HfO2 (hafnium oxide) (Pca21), H in an interstitial position paired with a substitutional Ti impurity at the Hf site, charge 0, spin 1/2, about C1 symmetry, nucleus: O with 1 H at 0.97 Å, 1 Ti at 2.15 Å and 2 Hf at 2.25 to 2.29 Å, 2.15 Å from the atom with the most spin; DFT-HSE06 (remark: the electron may be partly the host's own); smallest-magnitude principal value of the ¹⁷O hyperfine tensor 0.48 MHz; ¹⁷O HFC principal value Aii (second largest in magnitude) 4.15 MHz; largest-magnitude principal value of the ¹⁷O hyperfine tensor 4.29 MHz; core-polarisation term of the isotropic ¹⁷O HFCC -0.22 MHz
monoclinic ZrO2 (P21/c), C on O's site next to Ga on Zr's site, charge 0, spin 1/2, on the O site with 3 Zr at a mean 2.09 Å, about C1 symmetry, nucleus: O with 3 Zr at 2.10 to 2.19 Å, 2.77 Å from the atom with the most spin; DFT-HSE06 (remark: this charge is never the stable one); smallest-magnitude principal value of the ¹⁷O hyperfine tensor -7.36 MHz; ¹⁷O HFC principal value Aii (second largest in magnitude) -7.53 MHz; largest-magnitude principal value of the ¹⁷O hyperfine tensor -24.0 MHz; core-polarisation term of the isotropic ¹⁷O HFCC 4.33 MHz
α-Al2O3 (R-3c), Y on Al's site next to Y on Al's site, charge +2, spin 1, about C1 symmetry, nucleus: O with 4 Al at 1.88 to 2.02 Å, 2.46 Å from the atom with the most spin; DFT-HSE06; smallest-magnitude principal value of the ¹⁷O hyperfine tensor 1.86 MHz; ¹⁷O HFC principal value Aii (second largest in magnitude) 2.01 MHz; largest-magnitude principal value of the ¹⁷O hyperfine tensor -25.9 MHz; core-polarisation term of the isotropic ¹⁷O HFCC 7.70 MHz
ordered Hf0.5Zr0.5O2 (Pc), O monovacancy paired with a substitutional W impurity at the Hf site, polar orthorhombic phase, Hf and Zr in alternate (001) planes, charge -1, spin 1/2, on the O site with 1 Hf and 2 Zr at a mean 2.11 Å, about C1 symmetry, nucleus: O with 2 Zr at 2.10 to 2.17 Å, 1 Hf at 2.18 Å and 1 W at 2.28 Å, 2.28 Å from the atom with the most spin; DFT-HSE06 (remark: this charge is never the stable one; the ground state is unsure); smallest-magnitude principal value of the ¹⁷O hyperfine tensor -0.77 MHz; ¹⁷O HFC principal value Aii (second largest in magnitude) 1.89 MHz; largest-magnitude principal value of the ¹⁷O hyperfine tensor -8.96 MHz; core-polarisation term of the isotropic ¹⁷O HFCC 1.01 MHz
hafnon (hafnium silicate), Si antisite on the Hf site paired with a substitutional P impurity at the Si site, charge 0, spin 1/2, about C1 symmetry, nucleus: O with 1 Si at 1.59 Å and 1 Hf at 2.09 Å, 2.69 Å from the atom with the most spin; DFT-HSE06; smallest-magnitude principal value of the ¹⁷O hyperfine tensor -50.0 MHz; ¹⁷O HFC principal value Aii (second largest in magnitude) -50.2 MHz; largest-magnitude principal value of the ¹⁷O hyperfine tensor -65.1 MHz; core-polarisation term of the isotropic ¹⁷O HFCC 3.08 MHz
β-Ga2O3 (C2/m), Ca on Ga's site next to Li on Ga's site, charge -2, spin 1/2, on the Ga site with 4 O at a mean 1.84 Å and the Ga site with 6 O at a mean 2.00 Å, about C1 symmetry, nucleus: O with 2 Ga at 1.78 to 1.84 Å and 1 Li at 1.84 Å, 2.66 Å from the atom with the most spin; DFT-HSE06; smallest-magnitude principal value of the ¹⁷O hyperfine tensor -2.53 MHz; ¹⁷O HFC principal value Aii (second largest in magnitude) -2.60 MHz; largest-magnitude principal value of the ¹⁷O hyperfine tensor -29.3 MHz; core-polarisation term of the isotropic ¹⁷O HFCC 7.27 MHz
tetragonal germanium dioxide, substitutional Os impurity at the Ge site, charge +1, spin 3/2, about D2h symmetry, nucleus: O with 2 Ge at 1.89 Å and 1 Os at 1.94 Å, 1.94 Å from the atom with the most spin, mean of 2 alike; DFT-HSE06 (remark: the ground state is unsure); smallest-magnitude principal value of the ¹⁷O hyperfine tensor 1.74 MHz; ¹⁷O HFC principal value Aii (second largest in magnitude) 4.90 MHz; largest-magnitude principal value of the ¹⁷O hyperfine tensor -8.39 MHz; core-polarisation term of the isotropic ¹⁷O HFCC 3.62 MHz
MgO (magnesium oxide), substitutional Sc impurity at the Mg site paired with a substitutional Al impurity at the Mg site, charge +1, spin 1/2, about C2v symmetry, nucleus: O with 6 Mg at 2.08 to 2.13 Å, 3.62 Å from the atom with the most spin, mean of 4 alike; DFT-HSE06; smallest-magnitude principal value of the ¹⁷O hyperfine tensor -6.79 MHz; ¹⁷O HFC principal value Aii (second largest in magnitude) -6.86 MHz; largest-magnitude principal value of the ¹⁷O hyperfine tensor -8.04 MHz; core-polarisation term of the isotropic ¹⁷O HFCC 0.01 MHz
alpha-quartz silica, substitutional Zr impurity at the Si site paired with a substitutional Hf impurity at the Si site, charge -1, spin 1/2, about C1 symmetry, nucleus: O with 1 Si at 1.59 Å and 1 Zr at 1.97 Å, 1.97 Å from the atom with the most spin; DFT-HSE06 (remark: a lower, rearranged state exists); smallest-magnitude principal value of the ¹⁷O hyperfine tensor -7.30 MHz; ¹⁷O HFC principal value Aii (second largest in magnitude) -7.75 MHz; largest-magnitude principal value of the ¹⁷O hyperfine tensor -13.6 MHz; core-polarisation term of the isotropic ¹⁷O HFCC 0.95 MHz